DFT results

r2SCAN+rVV10 gives Ac5RbTe8 (space group #82) an electrons per atom (filled shells, Rb 4p) of 6.0, a band centre from the valence band top (filled shells, Rb 4p) of -10.53 eV, an electrons per atom (filled shells, Ac 6d) of 1.9, an electrons per atom (filled shells, Ac 5f) of 0.4, a band centre from the valence band top (filled shells, Ac 5f) of -2.51 eV and an electrons per atom (filled shells, Te 5s) of 1.6.

r2SCAN gives K2NdP5O15 (space group Cc) an electrons per atom (filled shells, O 2p) of 5.0 and a band centre from the valence band top (filled shells, O 2p) of -2.76 eV.

r2SCAN gives Rh2SbAs (space group #11) an electrons per atom (filled shells, Rh 4d) of 8.4, a band centre from the Fermi level (filled shells, Rh 4d) of -3.13 eV, an electrons per atom (filled shells, Sb 5s) of 1.6, a band centre from the Fermi level (filled shells, Sb 5s) of -10.56 eV, an electrons per atom (filled shells, Sb 5p) of 3.1 and a band centre from the Fermi level (filled shells, Sb 5p) of -4.57 eV.

r2SCAN gives RhPdAs (space group F-43m) an electrons per atom (filled shells, Rh 4d) of 8.3, a band centre from the Fermi level (filled shells, Rh 4d) of -2.95 eV, an electrons per atom (filled shells, Pd 4d) of 9.1, a band centre from the Fermi level (filled shells, Pd 4d) of -3.99 eV, an electrons per atom (filled shells, As 4s) of 1.6 and a band centre from the Fermi level (filled shells, As 4s) of -12.93 eV.

r2SCAN+rVV10 gives HgGeSb2 (space group #122) an electrons per atom (filled shells, Sb 5s) of 1.7, a band centre from the Fermi level (filled shells, Sb 5s) of -9.67 eV, an electrons per atom (filled shells, Sb 5p) of 3.6 and a band centre from the Fermi level (filled shells, Sb 5p) of -3.10 eV.

r2SCAN predicts that EuK3F7 (space group #8) has an electrons per atom (filled shells, K 3p) of 6.0, a band centre from the valence band top (filled shells, K 3p) of -9.39 eV, an electrons per atom (filled shells, Eu 5d) of 1.1, a band centre from the valence band top (filled shells, Eu 5d) of -1.98 eV, an electrons per atom (filled shells, Eu 4f) of 5.9 and a band centre from the valence band top (filled shells, Eu 4f) of -1.55 eV.

r2SCAN predicts that Al8HfSc3 (space group #156) has an electrons per atom (filled shells, Sc 3d) of 1.9, a band centre from the Fermi level (filled shells, Sc 3d) of -1.48 eV, an electrons per atom (filled shells, Hf 5d) of 3.2, a band centre from the Fermi level (filled shells, Hf 5d) of -1.79 eV, an electrons per atom (filled shells, Al 3p) of 2.4 and a band centre from the Fermi level (filled shells, Al 3p) of -3.55 eV.

r2SCAN gives AgPaSbN (space group #129) an electrons per atom (filled shells, Pa 6d) of 2.1, a band centre from the Fermi level (filled shells, Pa 6d) of -4.57 eV, an electrons per atom (filled shells, Pa 5f) of 1.6, a band centre from the Fermi level (filled shells, Pa 5f) of -2.53 eV, an electrons per atom (filled shells, Ag 4d) of 9.8 and a band centre from the Fermi level (filled shells, Ag 4d) of -5.28 eV.

r2SCAN+rVV10 gives C28H20CoN8O12 (space group #5) an electrons per atom (filled shells, N 2p) of 2.6, a band centre from the valence band top (filled shells, N 2p) of -7.28 eV, an electrons per atom (filled shells, H 1s) of 0.7 and a band centre from the valence band top (filled shells, H 1s) of -7.16 eV.

r2SCAN predicts that RbErSeO3Cl2 (space group #14) has an electrons per atom (filled shells, Cl 3p) of 5.6, a band centre from the valence band top (filled shells, Cl 3p) of -0.61 eV, an electrons per atom (filled shells, O 2p) of 4.9 and a band centre from the valence band top (filled shells, O 2p) of -2.44 eV.

r2SCAN predicts that Sn4Au4Sc3 (space group #71) has an electrons per atom (filled shells, Sc 3d) of 1.8, a band centre from the Fermi level (filled shells, Sc 3d) of -1.93 eV, an electrons per atom (filled shells, Au 5d) of 9.6, a band centre from the Fermi level (filled shells, Au 5d) of -5.42 eV, an electrons per atom (filled shells, Sn 5s) of 1.5 and a band centre from the Fermi level (filled shells, Sn 5s) of -8.18 eV.

r2SCAN predicts that Zn12Mg (space group #139) has an electrons per atom (filled shells, Zn 3d) of 10 and a band centre from the Fermi level (filled shells, Zn 3d) of -7.96 eV.

r2SCAN predicts that HfSc2YN4 (space group #10) has an electrons per atom (filled shells, Y 4d) of 1.6, a band centre from the Fermi level (filled shells, Y 4d) of -4.18 eV, an electrons per atom (filled shells, Sc 3d) of 1.5, a band centre from the Fermi level (filled shells, Sc 3d) of -3.83 eV, an electrons per atom (filled shells, Hf 5d) of 2.1 and a band centre from the Fermi level (filled shells, Hf 5d) of -4.45 eV.

r2SCAN predicts that Ba6RhPtAg2 (space group P21/c) has an electrons per atom (filled shells, Ba 5p) of 6.0, a band centre from the Fermi level (filled shells, Ba 5p) of -14.12 eV, an electrons per atom (filled shells, Rh 4d) of 9.1, a band centre from the Fermi level (filled shells, Rh 4d) of -1.73 eV, an electrons per atom (filled shells, Pt 5d) of 9.5 and a band centre from the Fermi level (filled shells, Pt 5d) of -2.92 eV.

r2SCAN predicts that In2Ti6O (space group #225) has an electrons per atom (filled shells, Ti 3d) of 2.9, a band centre from the valence band top (filled shells, Ti 3d) of -1.12 eV, an electrons per atom (filled shells, In 5s) of 1.2, a band centre from the valence band top (filled shells, In 5s) of -6.45 eV, an electrons per atom (filled shells, In 5p) of 2.7 and a band centre from the valence band top (filled shells, In 5p) of -2.41 eV.

r2SCAN gives LiEu2CN2Br3 (space group #227) an electrons per atom (filled shells, Eu 5d) of 0.9, a band centre from the valence band top (filled shells, Eu 5d) of -5.71 eV, an electrons per atom (filled shells, Eu 4f) of 7.0, a band centre from the valence band top (filled shells, Eu 4f) of -0.10 eV, an electrons per atom (filled shells, C 2p) of 1.9 and a band centre from the valence band top (filled shells, C 2p) of -7.66 eV.

r2SCAN gives Sc2CoRhGa4 (space group Amm2) an electrons per atom (filled shells, Ga 4s) of 1.1, a band centre from the Fermi level (filled shells, Ga 4s) of -6.84 eV, an electrons per atom (filled shells, Ga 4p) of 2.3 and a band centre from the Fermi level (filled shells, Ga 4p) of -3.18 eV.

r2SCAN gives BaNi3P3 (space group Pm-3n) an electrons per atom (filled shells, Ba 5p) of 6.0, a band centre from the Fermi level (filled shells, Ba 5p) of -12.96 eV, an electrons per atom (filled shells, Ni 3d) of 8.8, a band centre from the Fermi level (filled shells, Ni 3d) of -2.36 eV, an electrons per atom (filled shells, P 3p) of 4.0 and a band centre from the Fermi level (filled shells, P 3p) of -3.70 eV.

r2SCAN+rVV10 predicts that RaCsP (space group #62) has an electrons per atom (filled shells, Cs 5p) of 6.0, a band centre from the valence band top (filled shells, Cs 5p) of -9.74 eV, an electrons per atom (filled shells, P 3p) of 4.9 and a band centre from the valence band top (filled shells, P 3p) of -0.71 eV.

r2SCAN+U predicts that UTlNa2Cl6 (space group #146) has an electrons per atom (filled shells, Tl 6s) of 2.0, a band centre from the valence band top (filled shells, Tl 6s) of -5.07 eV, an electrons per atom (filled shells, Tl 6p) of 0.7, an electrons per atom (filled shells, U 6d) of 1.6, an electrons per atom (filled shells, U 5f) of 3.2 and a band centre from the valence band top (filled shells, U 5f) of -0.06 eV.

r2SCAN predicts that InNi6Mn (space group #123) has an electrons per atom (filled shells, Mn 3d) of 5.7, a band centre from the Fermi level (filled shells, Mn 3d) of -2.57 eV, an electrons per atom (filled shells, Ni 3d) of 8.8, a band centre from the Fermi level (filled shells, Ni 3d) of -1.95 eV, an electrons per atom (filled shells, In 5s) of 1.3 and a band centre from the Fermi level (filled shells, In 5s) of -6.79 eV.

r2SCAN gives YZr2Ru3 (space group P4/mmm) an electrons per atom (filled shells, Y 4d) of 2.1, a band centre from the Fermi level (filled shells, Y 4d) of -2.08 eV, an electrons per atom (filled shells, Zr 4d) of 2.9, a band centre from the Fermi level (filled shells, Zr 4d) of -2.56 eV, an electrons per atom (filled shells, Ru 4d) of 7.4 and a band centre from the Fermi level (filled shells, Ru 4d) of -2.16 eV.

r2SCAN predicts that La4In3Si (space group Pmm2) has an electrons per atom (filled shells, La 5d) of 2.0, a band centre from the Fermi level (filled shells, La 5d) of -1.40 eV, an electrons per atom (filled shells, La 4f) of 0.1, a band centre from the Fermi level (filled shells, La 4f) of -1.03 eV, an electrons per atom (filled shells, In 5s) of 1.1 and a band centre from the Fermi level (filled shells, In 5s) of -5.27 eV.

r2SCAN gives SnRuLa (space group #12) an electrons per atom (filled shells, La 5d) of 2.1, a band centre from the Fermi level (filled shells, La 5d) of -2.30 eV, an electrons per atom (filled shells, La 4f) of 0.3, a band centre from the Fermi level (filled shells, La 4f) of -1.44 eV, an electrons per atom (filled shells, Ru 4d) of 7.4 and a band centre from the Fermi level (filled shells, Ru 4d) of -2.00 eV.

r2SCAN+rVV10 predicts that Ba4PCl5 (space group #71) has an electrons per atom (filled shells, Ba 5p) of 6.0, a band centre from the valence band top (filled shells, Ba 5p) of -13.10 eV, an electrons per atom (filled shells, P 3p) of 5.0, a band centre from the valence band top (filled shells, P 3p) of -0.37 eV, an electrons per atom (filled shells, Cl 3p) of 5.8 and a band centre from the valence band top (filled shells, Cl 3p) of -4.16 eV.

r2SCAN predicts that RhYSi (space group #62) has an electrons per atom (filled shells, Y 4d) of 2.1, a band centre from the Fermi level (filled shells, Y 4d) of -2.58 eV, an electrons per atom (filled shells, Rh 4d) of 8.3, a band centre from the Fermi level (filled shells, Rh 4d) of -2.95 eV, an electrons per atom (filled shells, Si 3p) of 2.9 and a band centre from the Fermi level (filled shells, Si 3p) of -3.20 eV.

r2SCAN predicts that Al5PtNiLa (space group #44) has an electrons per atom (filled shells, La 5d) of 2.2, a band centre from the Fermi level (filled shells, La 5d) of -2.48 eV, an electrons per atom (filled shells, La 4f) of 0.2, a band centre from the Fermi level (filled shells, La 4f) of -1.59 eV, an electrons per atom (filled shells, Ni 3d) of 8.9 and a band centre from the Fermi level (filled shells, Ni 3d) of -2.44 eV.

r2SCAN predicts that AlZn2PdRh2Zr3 (space group #38) has an electrons per atom (filled shells, Zn 3d) of 9.9, a band centre from the Fermi level (filled shells, Zn 3d) of -7.25 eV, an electrons per atom (filled shells, Al 3p) of 2.3 and a band centre from the Fermi level (filled shells, Al 3p) of -3.01 eV.

r2SCAN gives Au8Zn2Sb (space group C2/m) an electrons per atom (filled shells, Sb 5p) of 3.5 and a band centre from the Fermi level (filled shells, Sb 5p) of -3.99 eV.

r2SCAN gives Ag4Ca3Sr (space group #123) an electrons per atom (filled shells, Ag 4d) of 9.9 and a band centre from the Fermi level (filled shells, Ag 4d) of -5.02 eV.

r2SCAN predicts that GaAuMgCa (space group #12) has an electrons per atom (filled shells, Au 5d) of 9.7, a band centre from the Fermi level (filled shells, Au 5d) of -5.08 eV, an electrons per atom (filled shells, Ga 4s) of 1.5, a band centre from the Fermi level (filled shells, Ga 4s) of -6.22 eV, an electrons per atom (filled shells, Ga 4p) of 2.8 and a band centre from the Fermi level (filled shells, Ga 4p) of -2.65 eV.

r2SCAN predicts that Cu2Pd5La2 (space group #123) has an electrons per atom (filled shells, Cu 3d) of 9.7 and a band centre from the Fermi level (filled shells, Cu 3d) of -2.95 eV.